Simulation summary

We ran r²SCAN+rVV10 on H2O adsorbed on GaN(0001), with H on three in four of the top Ga atoms (intact molecule, surface coverage 0.95 nm^-2) (remark: the slab has an unscreened polarization field) and found that its shortest adsorbate–surface O–Ga distance is 2.04 Å and its largest Δr(O–H) upon adsorption is 0.015 Å.
When H2O2 adsorbed on fluorinated β-Ga2O3(010), with 2.9 terminal F and 8.7 bridging F per nm² (coverage 0.73 per nm², intact) is calculated with r²SCAN+rVV10 (remark: the surface is metastable, as it has a lower form; a bond of the surface opens), the shortest adsorbate–surface O–Ga distance is 1.93 Å, the d_min(H···F) for O-H···F hydrogen bonds donated by the adsorbate is 1.40 Å, the largest Δr(O–H) upon adsorption is 0.079 Å and the maximum adsorption-induced O–O bond length change is -0.004 Å.